Calculated properties

LiCrGe$_{2}$O$_{6}$ (space group C2/c), (001) surface plane, 10.2 Å thick film | r²SCAN | surface energy 1.33 J/m²
Co$_{3}$PdNi (space group Cmcm) | LDA (VWN) | net magnetic moment 1.19 μB per atom
Mn2ZnGa (space group Fm-3m), (110) surface, 6.2 Å film | HSE | net magnetic moment 2.13 μB per atom
Ge4SeTe3 (space group Pm) | GGA-PBEsol | volume 25.2 Å³ per atom
SrNiCu$_{2}$ (space group R$\bar{3}$m), (11$\bar{2}$0) surface plane, 8.2 Å thick film | HSE | density of states within about 0.2 eV of the Fermi level 0.320 states/eV per atom
Sn3Te (space group P4/mmm) | r²SCAN | lattice constant a 4.386 Å | lattice constant c 6.246 Å | density 6.684 g/cm³ | mean distance to the nearest neighbour 3.102 Å | shortest distance between two atoms 3.102 Å
Hf2Ge3SiN8 (space group Cm), Sb substituting for Ge (3-fold site), 1 in 6 | HSE | computed widest gap near the Fermi level 0.918 eV | computed gap between filled and empty levels 0.000 eV
Hf$_{2}$SnS$_{6}$, neutral vacant Hf site (Va$_\text{Hf}$) in a sheet, 36 atoms per supercell, pure elements as reference | PET-OMat-S (machine-learned potential) | formation energy 6.70 eV